DFT results

HOAc-aided hydrolytic cleavage of Si-O in Si(OSiH3)2F-OSiH3 in water, Si(OSiH3)2F-OSiH3 being a cluster model of SiO2, explicit solvation by 3 further H2O, 1 mol dm⁻³ etchant, by an associative mechanism / B3LYP-D4/C-PCM (remark: this method missed its lab check) / free energy rise between the two structures that determine the ωB97M-V barrier (25 °C) 69.3 kJ/mol
Si–O bond cleavage by aqueous H2F3⁻ in the low-k organosilicate cluster model Si(OSiH3)(CH3)2-OSiH3, explicit solvation by 3 further H2O, 1 mol dm⁻³ etchant, by an associative mechanism / B3LYP-D4/C-PCM (remark: this method missed its lab check; a lower path may exist) / free energy rise between the two structures that determine the ωB97M-V barrier (25 °C) 91.1 kJ/mol
reaction in which HF2⁻, accompanied by NH4⁺, splits the Si–N bond of the silicon nitride model fragment Si(NH2)(OH)2-NHSiH3 in an aqueous medium, with 3 extra water molecules treated explicitly, 1 mol L⁻¹ preassembled etchant, via an associative pathway / B3LYP-D4/C-PCM (remark: this method missed its lab check; probably overstates the barrier, as another protonated group would leave first; ωB97M-V's Si-N barriers are far below those from measured etch rates) / free energy rise between the two structures that determine the ωB97M-V barrier (25 °C) 50.7 kJ/mol
aqueous cleavage of the Si-Si bond of SiH-Si at a corner of a ten-atom cage cut from silicon and capped with H, as on a (111) face (a cluster model of silicon) by acid hydrolysis with H3O⁺, 3 additional explicit water molecules, 1 M etchant, direct pathway without adduct formation / B3LYP-D4/C-PCM (remark: this method missed its lab check; probably too high, as the hydronium must stay beside the bond) / free energy rise between the two structures that determine the ωB97M-V barrier (25 °C) 211.2 kJ/mol
aqueous etch step in which HF2⁻ breaks the Si-O bond of the Si(CH2CH2CF3)(CH3)2-OSiH3 cluster (a model for a silylated oxide or low-k layer), explicit solvation by 3 further H2O, 1 mol dm⁻³ etchant, by an associative mechanism / B3LYP-D4/C-PCM (remark: this method missed its lab check) / free energy rise between the two structures that determine the ωB97M-V barrier (25 °C) 99.8 kJ/mol
the aqueous cleavage of the Ti-O bond of Ti(OH)3-OTi(OH)3 (a cluster model of TiO2) by H3PO4, 4 further explicit waters, etchant at 1 mol/L, a path on which the metal first binds the new group / B3LYP-D4/C-PCM (remark: this method missed its lab check; a lower path may exist; the metal has fewer neighbors than in many solids, so may react far more easily than its film; the metal may hold too few waters; ωB97M-V's barriers on metals are below measured ones; forms with a further bridge, which can be much lower, were left out) / free energy rise between the two structures that determine the ωB97M-V barrier (25 °C) 42.1 kJ/mol
aqueous cleavage of the Si-Ge bond of Si(OH)2-Ge on an edge of a ten-atom cage cut from silicon and capped with H, as on a (100) face, with Si elsewhere (a cluster model of SiGe) by HF2⁻, explicit solvation by 3 further H2O, 1 mol dm⁻³ etchant, by an associative mechanism / B3LYP-D4/C-PCM (remark: this method missed its lab check; ωB97M-V's barriers for Ge and SiGe are far above those from measured etch rates) / free energy rise between the two structures that determine the ωB97M-V barrier (25 °C) 55.0 kJ/mol
aqueous cleavage of the Si-O bond of Si(OH)3-OC(O)CH3 (a cluster model of deposited SiO2) by HF with H3O⁺, with 3 extra water molecules treated explicitly, 1 mol L⁻¹ preassembled etchant, via an associative pathway / B3LYP-D4/C-PCM (remark: this method missed its lab check) / free energy rise between the two structures that determine the ωB97M-V barrier (25 °C) 48.3 kJ/mol
the aqueous cleavage of the Si-N bond of Si(OPO(OH)2)(OH)2-NHSiH3 (a cluster model of nitride in phosphoric acid) by H3PO4 with H3O⁺, 3 further explicit waters, etchant at 1 mol/L, its parts already together, associative path / B3LYP-D4/C-PCM (remark: this method missed its lab check; ωB97M-V's Si-N barriers are far below those from measured etch rates) / free energy rise between the two structures that determine the ωB97M-V barrier (25 °C) 21.1 kJ/mol
the aqueous cleavage of the Sc-O bond of Sc(OH)2(H2O)-OSi(OH)3 (a cluster model of a silicate of Sc) by acid hydrolysis with H3O⁺, 3 further explicit waters, etchant at 1 mol/L, hydrolysis / B3LYP-D4/C-PCM (remark: this method missed its lab check; the metal has fewer neighbors than in many solids, so may react far more easily than its film; the metal may hold too few waters; ωB97M-V's barriers on metals are below measured ones; forms with a further bridge, which can be much lower, were left out) / free energy rise between the two structures that determine the ωB97M-V barrier (25 °C) 52.3 kJ/mol
aqueous-phase Si–H scission of SiF3-H by the NH2O⁻ ion, explicit solvation by 3 further H2O, 1 mol dm⁻³ etchant, by an associative mechanism / B3LYP-D4/C-PCM (remark: this method missed its lab check) / free energy rise between the two structures that determine the ωB97M-V barrier (25 °C) 63.2 kJ/mol
the aqueous cleavage of the Zn-O bond of Zn(OH)(H2O)2-OZn(OH)(H2O)2 (a cluster model of an oxide of In, Ga, Zn or Sn, such as IGZO or ITO) by HF, 3 further explicit waters, etchant at 1 mol/L, a path on which the metal first binds the new group / B3LYP-D4/C-PCM (remark: this method missed its lab check; the metal has fewer neighbors than in many solids, so may react far more easily than its film; the metal may hold too few waters; ωB97M-V's barriers on metals are below measured ones; forms with a further bridge, which can be much lower, were left out) / free energy rise between the two structures that determine the ωB97M-V barrier (25 °C) 26.3 kJ/mol
Si–O bond cleavage in Si(OSiH3)F2-OSiH3 (a cluster model of SiO2) by HF2⁻ in aqueous solution, explicit solvation by 2 further H2O, 1 mol dm⁻³ etchant, by an associative mechanism / B3LYP-D4/C-PCM (remark: this method missed its lab check) / free energy rise between the two structures that determine the ωB97M-V barrier (25 °C) 49.5 kJ/mol
breaking of the Sn-O bond in a cluster model of SnO, Sn(OH)-OSnOH, by HF with H3O⁺ participation in the aqueous phase, extra explicit H2O: 3, etchant: 1 mol/L, preassociated, pathway: metal binds incoming ligand first / B3LYP-D4/C-PCM (remark: this method missed its lab check; rough, as its top isn't a saddle; the metal has fewer neighbors than in many solids, so may react far more easily than its film; the metal may hold too few waters; ωB97M-V's barriers on metals are below measured ones; forms with a further bridge, which can be much lower, were left out) / free energy rise between the two structures that determine the ωB97M-V barrier (25 °C) 45.0 kJ/mol
the aqueous cleavage of the Si-N bond of Si(OH)3-NHSiH3 (a cluster model of silicon nitride) by OH⁻, 1 further explicit water, etchant at 1 mol/L, associative path / B3LYP-D4/C-PCM (remark: this method missed its lab check; with so few waters the barrier may be far off; ωB97M-V's Si-N barriers are far below those from measured etch rates) / free energy rise between the two structures that determine the ωB97M-V barrier (25 °C) 70.0 kJ/mol
the aqueous oxidation of the Si-H bond of Si(SiH3)(OH)2-H (a cluster model of silicon) by H2O2 with F⁻, 3 further explicit waters, etchant at 1 mol/L, its parts already together, multistep oxidation / B3LYP-D4/C-PCM (remark: this method missed its lab check) / free energy rise between the two structures that determine the ωB97M-V barrier (25 °C) 84.3 kJ/mol
the aqueous cleavage of the Si-Cl bond of Si(SiH3)3-Cl (a cluster model of silicon after a halogen's etch) by HF2⁻, 6 further explicit waters, etchant at 1 mol/L, associative path / B3LYP-D4/C-PCM (remark: this method missed its lab check; rough, as its top isn't a saddle) / free energy rise between the two structures that determine the ωB97M-V barrier (25 °C) 45.3 kJ/mol
the aqueous cleavage of the Si-O bond of Si(CH2CH2CF3)(OH)2-OSiH3 (a cluster model of a low-k film or a silane's monolayer) by HF2⁻, 3 further explicit waters, etchant at 1 mol/L, associative path / B3LYP-D4/C-PCM (remark: this method missed its lab check) / free energy rise between the two structures that determine the ωB97M-V barrier (25 °C) 65.8 kJ/mol
acid hydrolysis of the Si–N bond in the silicon nitride cluster model SiF3-NHSiH3 by H3O⁺ in aqueous solution, explicit solvation by 6 further H2O, 1 mol dm⁻³ etchant, by an associative mechanism / B3LYP-D4/C-PCM (remark: this method missed its lab check; ωB97M-V's Si-N barriers are far below those from measured etch rates) / free energy rise between the two structures that determine the ωB97M-V barrier (25 °C) 34.5 kJ/mol
aqueous cleavage of the Si-C bond of SiF3-CH2SiH3 (a cluster model of SiC or SiCO) by water (helped by ethylenediamine), explicit solvation by 3 further H2O, 1 mol dm⁻³ etchant, by an associative mechanism / B3LYP-D4/C-PCM (remark: this method missed its lab check) / free energy rise between the two structures that determine the ωB97M-V barrier (25 °C) 149.0 kJ/mol
the aqueous cleavage of the Ge-Ge bond of Ge(GeH3)(OH)2-GeH3 (a cluster model of germanium) by F⁻, 6 further explicit waters, etchant at 1 mol/L, associative path / B3LYP-D4/C-PCM (remark: this method missed its lab check; ωB97M-V's barriers for Ge and SiGe are far above those from measured etch rates) / free energy rise between the two structures that determine the ωB97M-V barrier (25 °C) 109.0 kJ/mol
the aqueous oxidation of the Si-B bond of SiF3-BH3⁻ (a cluster model of boron-doped silicon) by peracetic acid, 3 further explicit waters, etchant at 1 mol/L, multistep oxidation / B3LYP-D4/C-PCM (remark: this method missed its lab check) / free energy rise between the two structures that determine the ωB97M-V barrier (25 °C) 94.4 kJ/mol
aqueous cleavage of the Si-O bond of Si-OH at a corner of the cage Si4O6, whose other corners bear H (a cluster model of SiO2) by water (helped by H3PO4), explicit solvation by 3 further H2O, 1 mol dm⁻³ etchant, by an associative mechanism / B3LYP-D4/C-PCM (remark: this method missed its lab check; a structure keeps a stray imaginary mode) / free energy rise between the two structures that determine the ωB97M-V barrier (25 °C) 39.2 kJ/mol
HF-mediated hydrolysis of the Si–Br bond on halogen-etched silicon in aqueous media (cluster model: Si(SiH3)3–Br), explicit solvation by 3 further H2O, 1 mol dm⁻³ etchant, by an associative mechanism / B3LYP-D4/C-PCM (remark: this method missed its lab check; another of the molecules may react from a side branch more easily; rough, as its top isn't a saddle) / free energy rise between the two structures that determine the ωB97M-V barrier (25 °C) 43.4 kJ/mol
the aqueous cleavage of the Si-O bond of Si(OH)3-OH by HF2⁻, 6 further explicit waters, etchant at 1 mol/L, associative path / B3LYP-D4/C-PCM (remark: this method missed its lab check) / free energy rise between the two structures that determine the ωB97M-V barrier (25 °C) 45.1 kJ/mol
reaction of H3O⁺(aq) with the SiGe model cluster GeH(SiH3)(OH)-SiH3 that hydrolyzes the Ge–Si bond, 3 additional explicit water molecules, 1 M etchant, direct pathway without adduct formation / B3LYP-D4/C-PCM (remark: this method missed its lab check; a structure keeps a stray imaginary mode; probably too high, as the hydronium must stay beside the bond; ωB97M-V's barriers for Ge and SiGe are far above those from measured etch rates) / free energy rise between the two structures that determine the ωB97M-V barrier (25 °C) 187.3 kJ/mol
SiF3-H Si-H oxidation by H2O2 with HCl, aqueous, 3 additional explicit water molecules, 1 M preassociated etchant, stepwise oxidation / B3LYP-D4/C-PCM (remark: this method missed its lab check) / free energy rise between the two structures that determine the ωB97M-V barrier (25 °C) 69.3 kJ/mol
oxidation of the Si–Ge linkage in the SiGe model compound Si(OH)3–Ge(GeH3)3 with AcOOH in H2O, microsolvated by 3 additional H2O, c(etchant) = 1 mol/L, oxidation in multiple steps / B3LYP-D4/C-PCM (remark: this method missed its lab check; ωB97M-V's barriers for Ge and SiGe are far above those from measured etch rates) / free energy rise between the two structures that determine the ωB97M-V barrier (25 °C) 50.8 kJ/mol
aqueous oxidation of the Si-H bond of Si(OH)-H on an edge of a ten-atom cage cut from silicon and capped with H, as on a (100) face (a cluster model of silicon) by H2O2 with F⁻, 3 additional explicit water molecules, 1 M preassociated etchant, stepwise oxidation / B3LYP-D4/C-PCM (remark: this method missed its lab check) / free energy rise between the two structures that determine the ωB97M-V barrier (25 °C) 84.9 kJ/mol
breaking of the Ge-O bond of Ge(OH)3-OH by acid hydrolysis with H3O⁺ as the aqueous etchant, explicit solvation by 3 further H2O, 1 mol dm⁻³ etchant, by an associative mechanism / B3LYP-D4/C-PCM (remark: this method missed its lab check; probably too high, as the hydronium must stay beside the bond) / free energy rise between the two structures that determine the ωB97M-V barrier (25 °C) 44.8 kJ/mol
Si–O bond cleavage in Si(OH)3-OGe(OH)3 (a cluster model of SiGe oxide) by H3PO4 and H3O⁺ in aqueous solution, with 3 extra water molecules treated explicitly, 1 mol L⁻¹ preassembled etchant, via an associative pathway / B3LYP-D4/C-PCM (remark: this method missed its lab check) / free energy rise between the two structures that determine the ωB97M-V barrier (25 °C) 43.0 kJ/mol
the aqueous cleavage of the Sc-O bond of Sc(OH)F(H2O)-OSc(OH)2(H2O) (a cluster model of Sc2O3) by HF, 3 further explicit waters, etchant at 1 mol/L, a path on which the metal first binds the new group / B3LYP-D4/C-PCM (remark: this method missed its lab check; the metal has fewer neighbors than in many solids, so may react far more easily than its film; the metal may hold too few waters; ωB97M-V's barriers on metals are below measured ones; forms with a further bridge, which can be much lower, were left out) / free energy rise between the two structures that determine the ωB97M-V barrier (25 °C) 43.7 kJ/mol